First-principles data

hybrid DFT (HSE06) gives C on O's site next to Sr on Hf's site in HfO2 (space group Pca21) (in its lowest form at each charge) (remark: the supercell may bias an open shell's anisotropy; a charge isn't stable at this strain; not checked against measurements) a thermodynamic transition level ε(+1/0) relative to the valence band maximum at a hydrostatic volumetric strain of +1.5% of 3.404 eV, a (+1/0) charge transition level above the VBM at +2% biaxial strain in the (001) plane of 3.492 eV and a (+1/0) charge transition level above the VBM at +1% strain under uniaxial stress along [100] of 3.445 eV.

hybrid DFT (HSE06) predicts that the Hf-vacancy pair ($\mathrm{Hf_{Si}}$–$\mathrm{V_{Si}}$) in α-quartz silicon(IV) oxide (most stable configuration of each charge state) (remark: depends on the cell's size; not checked against measurements) has a change in defect formation energy at -1.5% volumetric strain under hydrostatic deformation, charge state 0 of 5 meV, a change in defect formation energy at +1.5% volumetric strain under hydrostatic deformation, charge state 0 of -6 meV, a ΔE$_{form}$ (-2% biaxial strain, (001) plane, q = 0) of 103 meV, a change in defect formation energy at -1% strain under uniaxial stress along [100] for charge state 0, most favorable orientation of 11 meV and a change in defect formation energy at +1% strain under uniaxial stress along [100] for charge state 0, most favorable orientation of -61 meV.